DFT results

Zr2S3 (space group #12), (131) slab
functional: DFT-r2SCAN
WF: 3.79 eV

Ca12Bi7InGe12O48 (space group #148)
functional: r2SCANh
calculated lowest direct bandgap: 4.02 eV
calculated band gap in the presence of spin-orbit coupling: 3.54 eV
density: 5.72 g/cc
energy relative to the most stable decomposition products: 37 meV per atom

Ag6SnO4(SO4) (space group #141)
functional: DFT-r2SCAN
G: 16 GPa
elastic modulus (E): 44 GPa

Ba5Ga4Se10 (space group #67)
functional: DFT-r2SCAN
density: 5.30 g/cc
energy relative to the most stable decomposition products: 51 meV per atom
cohesive energy of the solid: 4.04 eV atom⁻¹

Nd3Cu2Ga3 (space group #63)
functional: DFT-r2SCAN
mean atomic volume: 21.7 Å3/atom

PbPt2O6 (space group #162)
functional: DFT-r2SCAN
density: 10.42 g/cc
energy relative to the most stable decomposition products: 59 meV per atom
cohesive energy of the solid: 4.20 eV atom⁻¹
electronic density of states at the Fermi level N(EF): 0.16 per eV per atom

Al2Te2Se (space group #9)
functional: DD-r2SCANH with spin-orbit coupling
calculated bandgap: 3.12 eV

ScIn2Se4 (space group #166)
functional: optB86b-vdW
density: 5.08 g/cc
energy relative to the most stable decomposition products: 95 meV per atom
electronic density of states at the Fermi level N(EF): 0.56 per eV per atom

Bi7Cu16MnO32 (space group #5)
functional: r2SCAN+U
mean atomic volume: 11.4 Å3/atom

NaScTiO4 (space group #26), (001) slab
functional: DFT-r2SCAN
surface energy σ: 1.07 J m-2

CeB4 (space group #127), (111) slab
functional: r2SCAN+rVV10
surface energy σ: 2.41 J m-2

GaAlAsP (space group #24)
functional: DFT-HSE06
formation energy per atom: -0.57 eV atom⁻¹

spinel ZnSc2S4
functional: an optimally tuned hybrid (PBE-based)
tuned amount of Fock exchange in the short range: 30.7 %
spread of the WF selected for tuning: 2.20 Å²

Ga8Al7BiAs8P8 (space group #1)
functional: HSEsol
calculated band gap in the presence of spin-orbit coupling: 0.68 eV
density: 4.29 g/cc
energy relative to the most stable decomposition products: 93 meV per atom

CaPbTe2 (space group P4/mmm)
functional: r2SCAN+rVV10
mean atomic volume: 33.3 Å3/atom

CaPtSi3 (space group #107), (100) slab
functional: DFT-r2SCAN
WF: 4.13 eV

La31Cr (space group #221)
functional: DFT-r2SCAN
K0: 19 GPa

Pb18MnTiO22 (space group #79), (112) slab
functional: r2SCAN+rVV10
surface energy σ: 0.55 J m-2

ZnFeB4C16N16 (space group #164)
functional: r2SCAN+rVV10
G: 9 GPa
elastic modulus (E): 24 GPa

SiSe (space group Pmna), neutral Se vacancy
functional: DFT-r2SCAN
ΔM_tot per vacancy: 0.00 μB

Mg3NiO4 (space group #166)
functional: r2SCAN+U
K0: 178 GPa

Ga3BN4 (space group #8)
functional: DFT-HSE06
calculated bandgap: 3.64 eV

Na3AsS4 (space group #217), non-spin-polarized
functional: r2SCAN+rVV10
formation energy per atom: -0.93 eV atom⁻¹

BaIn2Se4 (space group #70)
functional: r2SCAN+rVV10
G: 16 GPa
elastic modulus (E): 42 GPa

CaAlO(BO3) (space group #37)
functional: DFT-r2SCAN
density: 2.61 g/cc
energy relative to the most stable decomposition products: 10 meV per atom
cohesive energy of the solid: 6.46 eV atom⁻¹

Ba3HfTa4O15 (space group #7)
functional: r2SCAN+rVV10
energy separation to the next conduction band at the CBM: 0.05 eV
minimum splitting between the top two valence bands near the VBM: 0.00 eV
mh* along the lightest direction: 1.23 m₀
absolute VBM offset between spin channels: 0.00 eV
vertical energy spacing from the valence band edge to the next band below: 0.01 eV

Cs2LiNbO4 (space group #36), hydrogen in an interstitial position
functional: the study of a defect (r2SCAN, against HSE06's band edges)
E_f(defect) at EF = (EV + EC)/2 for the most favorable chemical potentials: 0.93 eV

C4O8N8Cl4 (space group #14)
functional: r2SCAN+rVV10
K0: 15 GPa

Zr2CoCuSn2 (space group #115)
functional: DFT-r2SCAN
formation energy per atom: -0.53 eV atom⁻¹

Ta4MoAs4 (space group #87), (120) slab
functional: DFT-PBEsol
WF: 3.94 eV

Mg24CdZn7Te32 (space group #215)
functional: HSEsol
calculated bandgap: 2.71 eV

Sc10Sn3Te3 (space group P-62m)
functional: DFT-r2SCAN
largest site-resolved magnetic moment: 0.42 μB
saturation magnetization: 0.11 T
unsigned degree of spin polarisation at EF: 27 %
energy by which FM order is favored over the best competing order: 9 meV per magnetic atom